Computed values

## WZ GaAs, (10-10) facet, film 3.5 angstroms in thickness
PBE0@PBE results
computed smallest direct gap: 3.237 eV
experiment: bulk GaAs (zincblende, F-43m): band gap = 1.43 eV

## omega-WB2, carbon-for-boron substitution (site 2 of 3), 1 out of 32
PET-MAD-S 1.6 (machine-learned potential) results
ΔE_sub: 2.7 eV

## monoclinic BiSbTe3 (C2/m, monoclinic), freestanding sheet, 1L
r2SCAN+D3(BJ) results
effective mass of electrons: 0.11 m_e

## BaSrSi4 (I-4m2), (100) surface, 9.0 Å film
WC results
near-Fermi-level density of states (DOS, window half-width ≈ 0.2 eV): 0.363 states/eV per atom

## Ti2CN (P-3m1), (10-10) surface, 10.4 Å film
optB88-vdW results
E_vac − EF: 3.3 eV

## monoclinic VW2Ge3Si3 (Cm, monoclinic), arsenic-for-silicon substitution (next to 2 Ge, 3 Si, 2 V and 3 W), 1 out of 9
PBEsol results
ΔE_sub: 0.6 eV

## ScCu2AlO4 (C2/m), (010) surface, 4.5 Å film
LDA results
VBM depth below vacuum: 4.7 eV

## ordered Cs0.5Rb0.5, (010) slab, approximately 13 Å thick, indexed in the ordered unit cell, with Ba on the outermost Cs sites
PW91 results
E_vac − EF: 2.2 eV

## monoclinic AgCd2CCl (Pm, monoclinic), neutral chlorine-site vacancy, 30-atom cell, chemical potentials of the pure elements
PET-OMat-S (machine-learned potential) results
E_form: 1.7 eV

## cubic Ba4Bi3 (I-43d, cubic), antimony-for-bismuth substitution, 1 out of 12
r2SCAN results
remark: doubtful
near-Fermi-level density of states (DOS, window half-width ≈ 0.4 eV): 0.624 states/eV per atom

## rhombohedral Hf3Nb2CN4 (R-3m, rhombohedral), neutral nitrogen-site vacancy (next to 3 Hf and 3 Nb), 40 atoms per supercell
r2SCAN results
near-Fermi-level density of states (DOS, window half-width ≈ 0.4 eV): 0.311 states/eV per atom

## cubic CaF2 (Fm-3m, cubic), neutral fluorine-site vacancy, 24 atoms per supercell
r2SCAN results
computed maximum bandgap in the neighbourhood of the Fermi energy: 5.763 eV
computed energy gap between occupied and unoccupied states: 1.076 eV
experiment: undoped CaF2 (Fm-3m): band gap = 11.8 eV